First-principles data

According to ωB97X-D3(BJ), gaseous MoCl3Br2⁻ (triplet, anion of: dibromotrichloromolybdenum) has a Hirshfeld charge of the molybdenum atom of 0.48 e, a q_Hirshfeld per Cl atom of -0.23 e, a q_Hirshfeld per Br atom of -0.39 e, an integrated spin density on the Mo atom (Hirshfeld partitioning) of 1.64, a per-atom Cl Hirshfeld spin population of 0.05 and a per-atom Br Hirshfeld spin population of 0.10.
According to r2SCAN + Landauer transport, the Σ5 (310)[001] symmetric tilt GB in CsCl-type NiAl with Co on Al sites (GB solute coverage = 3.86 atoms nm⁻²) (remark: this method missed its lab check on pure metals' clean boundaries; the functionals differ widely on the added resistance; what a magnetic solute adds depends strongly on the functional; may not be converged) has a change in specific resistance relative to the clean grain boundary of 0.007 fΩ m², a specific resistance (resistance × area) of 0.582 fΩ m², a mean electron reflectivity of 36.8 % and a Landauer conductance per unit area of 0.6321 ×10¹⁵ S/m².